Simulation summary

Compound; Symmetry; Case; Theory; Remark; Result
TiMoSi; P-62m; -; r2SCAN-L; doubtful: it includes the strain energy of another functional's geometry; formation energy from the elements -0.5 eV per atom
Ca3Pt2In3; P-62m; (10-10) surface, 12.7 Å film; DFT-PBEsol; -; surface formation energy 1.0 J m⁻²
tetragonal Ta2Ru3Al intermetallic; #123; -; r2SCAN+rVV10; -; cell volume per atom 15 Å³ per atom
trigonal chromium titanium hafnium nitride (CrTiHfN3); #156; (11-20) surface plane, 7.7 Å thick film; DFT-HSE06; "not the ground state; doubtful: it includes the strain energy of another functional's geometry"; surface formation energy 2.5 J m⁻²